According to PET-OMat-S (machine-learned potential), CoFeAs (P4/nmm) has an elastic stiffness coefficient c44 of 12.71 GPa, a Poisson's ratio (Voigt–Reuss–Hill average) of 0.371, a polycrystalline longitudinal sound velocity of 4.658 km/s, an isotropic aggregate VS of 2.112 km/s and a θD from the mean sound velocity of 302.9 K.
According to PET-OMat-S (machine-learned potential), Ti2Co2Pd2GaAl (P-4m2) has an elastic stiffness coefficient c44 of 77.33 GPa, a Poisson's ratio (Voigt–Reuss–Hill average) of 0.399, a polycrystalline longitudinal sound velocity of 4.987 km/s, an isotropic aggregate VS of 2.045 km/s and a θD from the mean sound velocity of 285.8 K.
At the MACE-MPA-0 (machine-learned potential) level, Ir2Ga2Ge (P-3m1) (remark: doubtful: it relaxed to a cell whose proportions differ from the given one's by over 8%) shows an elastic stiffness coefficient c44 of 58.53 GPa, a Poisson's ratio (Voigt–Reuss–Hill average) of 0.363, a polycrystalline longitudinal sound velocity of 4.465 km/s, an isotropic aggregate VS of 2.072 km/s and a θD from the mean sound velocity of 273.8 K.
At the PET-OMat-S (machine-learned potential) level, Hf6VCrMn8 (I4/mmm) shows an elastic stiffness coefficient c44 of 43.73 GPa, a Poisson's ratio (Voigt–Reuss–Hill average) of 0.301, a polycrystalline longitudinal sound velocity of 4.255 km/s, an isotropic aggregate VS of 2.268 km/s and a θD from the mean sound velocity of 306.6 K.